DFT results

Mg4Ga2BiSbN8 [Pm]
functional: optB88-vdW
theoretical energy band gap: 0.40 eV

Hf2Nb2Ti3C7 [R-3m], boron-on-carbon substitution (next to 3 Hf and 3 Nb), x_B = 4.76%
functional: HSE12s
DOS near E_F (about ±0.4 eV): 0.158 states/eV per atom